Computed values

When the reaction Hf(N(CH3)2)2CpN* → Hf(N(CH3)2)2(Cp)* + N* on Hf/N-terminated HfN(100) is calculated with optB88-vdW//rev-vdW-DF2 (remark: this method puts whole depositions too far uphill), the reaction energy for separately adsorbed reactants and products is 1.99 eV.

We ran r2SCAN+rVV10 on the etch step (*NH)2(*O)Si(OH) + HF(g) + NH3(g) → (*NH)2(*O)SiF + H2O(g) + NH3(g) (HF replacing OH, with NH3 as the proton's relay) on amorphous Si2N2O terminated with 1.7 NH2, 3.4 OH and 3.4 NH groups per nm² (1.18 nm² slab cell, reaction at the Si with starting bonds of 1.62 and 1.66 Å to O and 1.70 and 1.73 Å to N, of which the 1.62 Å one is cleaved) (remark: not checked against measurements; its edge-sharing tetrahedra may be unusually reactive; one patch of a glass that a learned potential made; one site of one small amorphous model; the surface is metastable, as it has a lower form) and found that its energy of the separated products relative to the separated reactants is -0.28 eV, its energy of the adsorbed products relative to the separated reactants is -1.15 eV and its E(both gaseous products desorbed) − E(both adsorbed) is 0.87 eV.

When the reaction Hf(CH3)2Cp2* + H* → Hf(CH3)2(Cp)* + CpH* on Si-terminated HfSi(210) (axes b < c < a) is calculated with r2SCAN+rVV10//rev-vdW-DF2 (remark: this method puts whole depositions too far uphill), the reaction energy for separately adsorbed reactants and products is -0.51 eV.

We ran optB88-vdW//rev-vdW-DF2 on cyclo[C(O)CCHCHCCCH2CH2]* → CHCHCC(O)CH2CH2CC* on Ir(100) (remark: not checked against measurements) and found that its reaction energy for separately adsorbed reactants and products is -0.69 eV.

When the reaction AlH2F* → AlH2* + F* on Al-terminated NiAl(100) is calculated with RPBE//rev-vdW-DF2 (remark: this method puts whole depositions too far uphill), the reaction energy for separately adsorbed reactants and products is -0.14 eV.

We ran RPBE//rev-vdW-DF2 on H elimination from adsorbed SiHI3 to adsorbed SiI3 on Si-terminated ZrSi2(021) (lattice axes c < a < b) (remark: not checked against measurements) and found that its reaction energy for separately adsorbed reactants and products is -1.31 eV.

We ran HSE06-D3(BJ)//r2SCAN+rVV10 with a CCSD(T) cluster correction on the etch step (*Si)(*SiH)2SiH + F2(g) → (*Si)(*SiH)SiHF + *SiHF (F2 breaking the Si-Si chain bond) on Si(110), with one H on each top Si atom (1.25 nm² cell) (remark: not checked against measurements; the molecule's second half may instead land elsewhere or escape) and found that its reaction energy from separated reactants to product is -6.92 eV.

When the decomposition of surface-bound CH3CH2I to surface-bound C2H5 and I on Rh(111) already carrying 5.0 I adatoms per nm² (slab cell with a surface area of 1.01 nm²) is calculated with optB88-vdW//rev-vdW-DF2 (remark: not checked against measurements), the reaction energy for separately adsorbed reactants and products is -0.35 eV.

When the decomposition of SiBrI3* into SiI3* and Br* over the Mo/Si-terminated (110) facet of MoSi2 in its tetragonal phase is calculated with rev-vdW-DF2 (remark: not checked against measurements), the reaction energy for separately adsorbed reactants and products is -0.66 eV.

We ran r2SCAN+rVV10//rev-vdW-DF2 on CH3C* → CH3* + C* on Al-terminated Ni2Al3(10-11) (remark: not checked against measurements) and found that its reaction energy for separately adsorbed reactants and products is -0.14 eV.

When the reaction Zr-O + HBr → Zr-Br + H-O of one molecule with one Zr-O bond in a-Zr2Al2O7 (minimum encountered when sampling such bonds) is calculated with PBE0-D3(BJ) on r2SCAN+rVV10 geometries (remark: the same calculation in r2SCAN+rVV10 missed its lab check on reaction energies; a learned potential made the glass; the search is unsure in glasses with a metal; the attacked bond doesn't fully break), the reaction energy relative to the gas-phase molecule and the pristine glass (negative = exothermic) is -0.66 eV.

When the reaction Al(N(CH3)2)3Cl* → Al(N(CH3)2)2Cl* + N(CH3)2* on Al/Cu-terminated η2-CuAl(001) (axes b < c < a) is calculated with rev-vdW-DF2 (remark: this method puts whole depositions too far uphill), the reaction energy for separately adsorbed reactants and products is -0.24 eV.

We ran RPBE//rev-vdW-DF2 on the reaction H2* → 2 H* on Ru/Si-terminated CsCl-type RuSi(110) precovered with 8.2 Cl per nm² (slab cell with a surface area of 0.97 nm²) (remark: not checked against measurements; the layer rearranges into a higher form than its reference, and a lower one may exist; the surface itself rearranges; the layer rearranges into a lower form than its reference; the layer has a lower arrangement that the search missed; the search may have missed a lower arrangement of the layer) and found that its reaction energy for separately adsorbed reactants and products is 0.42 eV.

We ran rev-vdW-DF2 on the reaction MoO(acac)2* → Mo(acac)2* + O* on Mo(111) (acac: acetylacetonate) (remark: this method puts whole depositions too far uphill) and found that its reaction energy for separately adsorbed reactants and products is -0.01 eV.

When the ligand transfer F* + TiCl4 → Cl* + TiFCl3, which hands Cl to a top Sc atom (originally bonded to 5 F; already with 2 Cl in place of as many F) on ScF3(100) at its fivefold site (1.62 nm² cell) is calculated with RPBE//r2SCAN+rVV10 (remark: not checked against measurements; other bonds change too), the net reaction energy including product desorption, relative to the separated reactants is -0.12 eV, the reaction energy before product desorption, relative to the separated reactants is 0.26 eV and the E_des of the gaseous product is -0.38 eV.

When the elementary step CHC* → C2* + H* on D0₂₃-type ZrAl3(110) with Al termination is calculated with optB88-vdW//rev-vdW-DF2 (remark: not checked against measurements), the reaction energy for separately adsorbed reactants and products is 0.32 eV.